Simulation summary

evGW0@r²SCAN run on stannite Cu2HgSiTe4 (space group I-42m), -0.8% uniaxial strain along [100] finished: calculated smallest direct gap = 0.548 eV